When Mo2S2SeTe in Pm is calculated with HSE06+D3(BJ), the calculated band-gap energy is 1.21 eV. When the ordered BaAgAs$_{0.5}$Sb$_{0.5}$ (11$\bar{2}$0) surface in P$\bar{6}$m2 (9.4 Å slab) is calculated with DFT (r2SCAN), the calculated band-gap energy is 0.77 eV. When the (110) surface of Sr3Al2Ge4 in C2/m (3.9 Å film) is calculated with DFT (r2SCAN), the calculated band-gap energy is 0.27 eV. When the In$_{8}$Sr (100) surface in I4/mmm (19.6 Å slab) is calculated with hybrid DFT (HSE06), the calculated band-gap energy is 0.00 eV. We ran DFT (PBEsol) on the La$_{3}$Sb (111) surface in Pm$\bar{3}$m (8.5 Å slab) and found that its calculated band-gap energy is 0.00 eV. When the ZnNiBe$_{6}$ (11$\bar{2}$0) surface in R$\bar{3}$m (3.7 Å slab) is calculated with hybrid DFT (HSE06), the calculated band-gap energy is 0.00 eV. We ran r²SCAN+SOC on SrIrRh2In4 in C2/m and found that its calculated band-gap energy is 0.00 eV. We ran DFT (PBEsol) on a (111) thin film of CmPd$_{3}$ (thickness ≈ 7 Å, Hf substituted for the outermost Cm) and found that its calculated band-gap energy is 0.00 eV. We ran HSEsol on the VTiC$_{2}$ (11$\bar{2}$0) surface in P6$_{3}$/mmc (4.5 Å slab) and found that its calculated band-gap energy is 0.00 eV. When the σ-dinickel diphosphate (010) surface in P2$_{1}$/c (14.7 Å slab) is calculated with hybrid DFT (HSE06) (remark: not the ground state), the calculated band-gap energy is 4.38 eV. We ran DFT (r2SCAN) on Sc5SiSeS4 in C2/m and found that its calculated band-gap energy is 0.00 eV. We ran rVV10 on an ultrathin sheet of ZnPbSeTe in P3m1 (1L nanosheet) and found that its calculated band-gap energy is 1.14 eV. When Al$_{3}$Cu$_{2}$Ni$_{2}$ in I4mm is calculated with DFT (r2SCAN), the calculated band-gap energy is 0.00 eV. When the AlW$_{4}$Ta$_{5}$ (110) surface in P4/mmm (9.2 Å slab) is calculated with HSE12s, the calculated band-gap energy is 0.00 eV. We ran hybrid DFT (HSE06) on the AgAuYMg (110) surface in F$\bar{4}$3m (7.3 Å slab) and found that its calculated band-gap energy is 0.00 eV. When ordered RbAlSe$_{1.5}$S$_{0.5}$ in P1 is calculated with hybrid DFT (HSE06), the calculated band-gap energy is 3.77 eV. When In3Al2P3Sb2 in Cm is calculated with DFT (PBEsol), the calculated band-gap energy is 0.00 eV. When ReZnF$_{6}$ in R$\bar{3}$ is calculated with HISS, the calculated band-gap energy is 5.08 eV. We ran DFT (PBEsol) on a (100) thin film of SnLa$_{2}$Se$_{5}$ (~12 Å thick, indexed on the ordered crystal's axes) and found that its calculated band-gap energy is 0.00 eV. We ran HISS+SOC on AgPdF$_{4}$ in P2$_{1}$/c (remark: doubtful: a missing or small moment may come from starting with too little spin, or none) and found that its calculated band-gap energy is 0.00 eV. When MnMoV$_{2}$ in Pmma is calculated with HSE12, the calculated band-gap energy is 0.00 eV. We ran PBEsol+DMFT on RuLi$_{2}$Br$_{6}$ in P$\bar{3}$1m and found that its calculated band-gap energy is 0.28 eV. When the Sn$_{2}$AgPd (11$\bar{2}$0) surface in P$\bar{3}$m1 (10.4 Å slab) is calculated with hybrid DFT (HSE06), the calculated band-gap energy is 0.00 eV. When SnCa$_{3}$Ge$_{5}$P$_{6}$ in Cm is calculated with r²SCAN+rVV10, the calculated band-gap energy is 0.00 eV.